Calculated properties

tin disulfide (SnS2) [I4/m, tetragonal], -1.5% uniaxial deformation along [001] by PBEsol → atomic volume 26.5 Å^3/atom
B2NAs [P-6m2] by r²SCAN+rVV10 → atomic volume 13.5 Å^3/atom
CaPbHfTiO6 [I-4] by PET-MAD-S 1.6+D3(BJ) (machine-learned potential) → atomic volume 12.4 Å^3/atom
Cu2FeSnSe4 [I-42m], +1% biaxial strain in the (001) plane by SevenNet-l3i5 (machine-learned potential) → atomic volume 23.6 Å^3/atom